DFT results

Within r2SCAN with spin–orbit coupling, Na2Th(PO4)2 (C2/c) is found to have a spin-splitting energy ΔE (VB) of 0.00 meV, a valence-band spin-splitting coefficient α of 0.00 eV Å, a conduction band spin-splitting energy of 0.00 meV and a conduction-band spin-splitting coefficient α of 0.00 eV Å. Within r2SCAN with spin–orbit coupling, monoclinic RhSbSe₄ (C2/m, monoclinic) is found to have a spin-splitting energy ΔE (VB) of 0.00 meV, a valence-band spin-splitting coefficient α of 0.00 eV Å, a conduction band spin-splitting energy of 0.00 meV and a conduction-band spin-splitting coefficient α of 0.00 eV Å. Within r2SCAN with spin–orbit coupling, LiPbBiF8 (I-4) is found to have a spin-splitting energy ΔE (VB) of 0.00 meV, a conduction band spin-splitting energy of 15 meV and a conduction-band spin-splitting coefficient α of 0.11 eV Å. monoclinic niobium(V) oxynitride (C2/m, monoclinic) was studied in r2SCAN with spin–orbit coupling, where its spin-splitting energy ΔE (VB) equals 0.00 meV, its valence-band spin-splitting coefficient α equals 0.00 eV Å, its conduction band spin-splitting energy equals 0.00 meV and its conduction-band spin-splitting coefficient α equals 0.00 eV Å. Within r2SCAN with spin–orbit coupling, monoclinic ZnTeO₄ (C2/c, monoclinic) is found to have a spin-splitting energy ΔE (VB) of 0.00 meV, a valence-band spin-splitting coefficient α of 0.00 eV Å, a conduction band spin-splitting energy of 0.00 meV and a conduction-band spin-splitting coefficient α of 0.00 eV Å. monoclinic potassium hexafluoroyttrate was studied in r2SCAN with spin–orbit coupling, where its spin-splitting energy ΔE (VB) equals 0.00 meV, its valence-band spin-splitting coefficient α equals 0.00 eV Å, its conduction band spin-splitting energy equals 0.00 meV and its conduction-band spin-splitting coefficient α equals 0.00 eV Å. rhombohedral Cs₂PtI₆O₁₈ (R-3, rhombohedral) was studied in r2SCAN with spin–orbit coupling, where its spin-splitting energy ΔE (VB) equals 0.00 meV, its valence-band spin-splitting coefficient α equals 0.00 eV Å, its conduction band spin-splitting energy equals 0.00 meV and its conduction-band spin-splitting coefficient α equals 0.00 eV Å. Within r2SCAN with spin–orbit coupling, CaPb2S3 (Immm) is found to have a spin-splitting energy ΔE (VB) of 0.00 meV, a valence-band spin-splitting coefficient α of 0.00 eV Å, a conduction band spin-splitting energy of 0.00 meV and a conduction-band spin-splitting coefficient α of 0.00 eV Å. Within r2SCAN with spin–orbit coupling, double perovskite CdSr₂TeO₆ is found to have a spin-splitting energy ΔE (VB) of 0.00 meV, a valence-band spin-splitting coefficient α of 0.00 eV Å, a conduction band spin-splitting energy of 0.00 meV and a conduction-band spin-splitting coefficient α of 0.00 eV Å. Within r2SCAN with spin–orbit coupling, Ag4Cl3F (Pmmn) is found to have a spin-splitting energy ΔE (VB) of 0.00 meV, a valence-band spin-splitting coefficient α of 0.00 eV Å, a conduction band spin-splitting energy of 0.00 meV and a conduction-band spin-splitting coefficient α of 0.00 eV Å. TiP2O6F2 (P-3m1) was studied in r2SCAN with spin–orbit coupling, where its spin-splitting energy ΔE (VB) equals 0.00 meV, its valence-band spin-splitting coefficient α equals 0.00 eV Å, its conduction band spin-splitting energy equals 0.00 meV and its conduction-band spin-splitting coefficient α equals 0.00 eV Å. Rb2Tl2PdO6 (C2/m) was studied in r2SCAN with spin–orbit coupling, where its spin-splitting energy ΔE (VB) equals 0.00 meV, its valence-band spin-splitting coefficient α equals 0.00 eV Å, its conduction band spin-splitting energy equals 0.00 meV and its conduction-band spin-splitting coefficient α equals 0.00 eV Å. Within r2SCAN with spin–orbit coupling, C2H7N7O (P21/c) is found to have a spin-splitting energy ΔE (VB) of 0.00 meV, a valence-band spin-splitting coefficient α of 0.00 eV Å, a conduction band spin-splitting energy of 0.00 meV and a conduction-band spin-splitting coefficient α of 0.00 eV Å. K3InC12O12F18 (P-3) was studied in r2SCAN with spin–orbit coupling, where its spin-splitting energy ΔE (VB) equals 0.00 meV, its valence-band spin-splitting coefficient α equals 0.00 eV Å, its conduction band spin-splitting energy equals 0.00 meV and its conduction-band spin-splitting coefficient α equals 0.00 eV Å. CaCeBr6 (C2/m) was studied in r2SCAN with spin–orbit coupling, where its spin-splitting energy ΔE (VB) equals 0.00 meV, its valence-band spin-splitting coefficient α equals 0.00 eV Å, its conduction band spin-splitting energy equals 0.00 meV and its conduction-band spin-splitting coefficient α equals 0.00 eV Å. Within r2SCAN with spin–orbit coupling, monoclinic C₁₆H₁₀F₄O₂S₂ (C2/c, monoclinic) is found to have a spin-splitting energy ΔE (VB) of 0.00 meV, a valence-band spin-splitting coefficient α of 0.00 eV Å, a conduction band spin-splitting energy of 0.00 meV and a conduction-band spin-splitting coefficient α of 0.00 eV Å. Within r2SCAN with spin–orbit coupling, CsLaP4O12 (P21) is found to have a spin-splitting energy ΔE (VB) of 4 meV and a conduction band spin-splitting energy of 6 meV. Within r2SCAN with spin–orbit coupling, NaAg(BF4)2 (R-3) is found to have a spin-splitting energy ΔE (VB) of 0.00 meV, a valence-band spin-splitting coefficient α of 0.00 eV Å, a conduction band spin-splitting energy of 0.00 meV and a conduction-band spin-splitting coefficient α of 0.00 eV Å. Within r2SCAN with spin–orbit coupling, monoclinic Sc₂I₂Cl (C2/m, monoclinic) is found to have a spin-splitting energy ΔE (VB) of 0.00 meV, a valence-band spin-splitting coefficient α of 0.00 eV Å, a conduction band spin-splitting energy of 0.00 meV and a conduction-band spin-splitting coefficient α of 0.00 eV Å. PbBi2Po2S2 (R-3m) was studied in r2SCAN with spin–orbit coupling, where its spin-splitting energy ΔE (VB) equals 0.00 meV, its valence-band spin-splitting coefficient α equals 0.00 eV Å, its conduction band spin-splitting energy equals 0.00 meV and its conduction-band spin-splitting coefficient α equals 0.00 eV Å. orthorhombic Zr₂Y₂S₇ (Imm2, orthorhombic) was studied in r2SCAN with spin–orbit coupling, where its spin-splitting energy ΔE (VB) equals 0.00 meV, its valence-band spin-splitting coefficient α equals 0.07 eV Å and its conduction band spin-splitting energy equals 0.00 meV. Within r2SCAN with spin–orbit coupling, BaCa2MgCl8 (P2/m) is found to have a spin-splitting energy ΔE (VB) of 0.00 meV, a valence-band spin-splitting coefficient α of 0.00 eV Å, a conduction band spin-splitting energy of 0.00 meV and a conduction-band spin-splitting coefficient α of 0.00 eV Å. triclinic Nb₂OTe₄Cl₁₀ (P-1, triclinic) was studied in r2SCAN with spin–orbit coupling, where its spin-splitting energy ΔE (VB) equals 0.00 meV, its valence-band spin-splitting coefficient α equals 0.00 eV Å, its conduction band spin-splitting energy equals 0.00 meV and its conduction-band spin-splitting coefficient α equals 0.00 eV Å. monoclinic Zn₂LiNaBr₆ (C2/c, monoclinic) was studied in r2SCAN with spin–orbit coupling, where its spin-splitting energy ΔE (VB) equals 0.00 meV, its valence-band spin-splitting coefficient α equals 0.00 eV Å, its conduction band spin-splitting energy equals 0.00 meV and its conduction-band spin-splitting coefficient α equals 0.00 eV Å. monoclinic Na₂PSeS₂ (C2/m, monoclinic) was studied in r2SCAN with spin–orbit coupling, where its spin-splitting energy ΔE (VB) equals 0.00 meV, its valence-band spin-splitting coefficient α equals 0.00 eV Å, its conduction band spin-splitting energy equals 0.00 meV and its conduction-band spin-splitting coefficient α equals 0.00 eV Å. Within r2SCAN with spin–orbit coupling, monoclinic K₂PtC₄N₄Cl₂ (P2₁/c, monoclinic) is found to have a spin-splitting energy ΔE (VB) of 0.00 meV, a valence-band spin-splitting coefficient α of 0.00 eV Å, a conduction band spin-splitting energy of 0.00 meV and a conduction-band spin-splitting coefficient α of 0.00 eV Å. rhombohedral LiBiC₂O₆ (R-3, rhombohedral) was studied in r2SCAN with spin–orbit coupling, where its spin-splitting energy ΔE (VB) equals 0.00 meV, its valence-band spin-splitting coefficient α equals 0.00 eV Å, its conduction band spin-splitting energy equals 0.00 meV and its conduction-band spin-splitting coefficient α equals 0.00 eV Å. CdZn4S5 (P3m1) was studied in r2SCAN with spin–orbit coupling, where its spin-splitting energy ΔE (VB) equals 0.00 meV and its conduction band spin-splitting energy equals 0.00 meV. Within r2SCAN with spin–orbit coupling, trigonal Na₂GePoO₆ (P-31c, trigonal) is found to have a spin-splitting energy ΔE (VB) of 0.00 meV, a valence-band spin-splitting coefficient α of 0.00 eV Å, a conduction band spin-splitting energy of 0.00 meV and a conduction-band spin-splitting coefficient α of 0.00 eV Å. triclinic C₃₄H₄₂Si₄ (P-1, triclinic) was studied in r2SCAN with spin–orbit coupling, where its spin-splitting energy ΔE (VB) equals 0.00 meV, its valence-band spin-splitting coefficient α equals 0.00 eV Å, its conduction band spin-splitting energy equals 0.00 meV and its conduction-band spin-splitting coefficient α equals 0.00 eV Å. rhombohedral Ce₃Rb₄S₈ (R-3m, rhombohedral) was studied in r2SCAN with spin–orbit coupling, where its spin-splitting energy ΔE (VB) equals 0.00 meV, its valence-band spin-splitting coefficient α equals 0.00 eV Å, its conduction band spin-splitting energy equals 0.00 meV and its conduction-band spin-splitting coefficient α equals 0.00 eV Å. 6R-plumbous iodide was studied in r2SCAN with spin–orbit coupling, where its spin-splitting energy ΔE (VB) equals 0.00 meV, its valence-band spin-splitting coefficient α equals 0.00 eV Å, its conduction band spin-splitting energy equals 0.00 meV and its conduction-band spin-splitting coefficient α equals 0.00 eV Å.